Calculated properties

According to DFT (r2SCAN), InCuAg₂ in I4̄m2, #119 has a resistivity times mean free path along worst axis of 8.81 ×10⁻¹⁶ Ω m².

According to DFT (r2SCAN), Eu3UO6 in R-3 has a resistivity times mean free path along worst axis of 148 ×10⁻¹⁶ Ω m² and a spin polarisation of current of 100 %.

According to DFT (r2SCAN), In₂VTi in P4/mmm, #123 has a resistivity times mean free path along worst axis of 24.1 ×10⁻¹⁶ Ω m².

According to DFT (r2SCAN), PtCoMn₂N in P4/mmm, #123 has a resistivity times mean free path along worst axis of 28.8 ×10⁻¹⁶ Ω m².

According to DFT (r2SCAN), Al₂AuZr₂ in C2/m, #12 has a resistivity times mean free path along worst axis of 28.3 ×10⁻¹⁶ Ω m².

At the DFT (r2SCAN) level, PdMnSi in Pnma, #62 shows a resistivity times mean free path along worst axis of 24.9 ×10⁻¹⁶ Ω m² and a spin polarisation of current of 55 %.

At the DFT (r2SCAN) level, La3Ni4Zn2 in C2/m shows a resistivity times mean free path along worst axis of 27.1 ×10⁻¹⁶ Ω m².

At the DFT (r2SCAN) level, FeNi3Ga2 in P-3m1 shows a resistivity times mean free path along worst axis of 17.1 ×10⁻¹⁶ Ω m².

At the r2SCAN+rVV10 level, La3PSe2 in P-3m1 shows a resistivity times mean free path along worst axis of 17.8 ×10⁻¹⁶ Ω m².

According to DFT (r2SCAN), La6Pd2Al in Immm has a resistivity times mean free path along worst axis of 30.4 ×10⁻¹⁶ Ω m².

According to DFT (r2SCAN), PtCrV₂N in P4/mmm, #123 has a resistivity times mean free path along worst axis of 11.5 ×10⁻¹⁶ Ω m² and a spin polarisation of current of 10 %.

At the DFT (r2SCAN) level, PdNb₄Ta₄ in I4/mmm, #139 shows a resistivity times mean free path along worst axis of 12.3 ×10⁻¹⁶ Ω m².

According to DFT (r2SCAN), Sc₄PTeSe₂ in P2/m, #10 has a resistivity times mean free path along worst axis of 34.7 ×10⁻¹⁶ Ω m².

At the DFT (r2SCAN) level, Ag₃Te₂Se in Immm, #71 shows a resistivity times mean free path along worst axis of 12.1 ×10⁻¹⁶ Ω m².

At the DFT (r2SCAN) level, Mg₂Ca₅ in R3̄m, #166 shows a resistivity times mean free path along worst axis of 21.8 ×10⁻¹⁶ Ω m².

According to DFT (r2SCAN), RhPdZnAl in P4mm has a resistivity times mean free path along worst axis of 19.9 ×10⁻¹⁶ Ω m².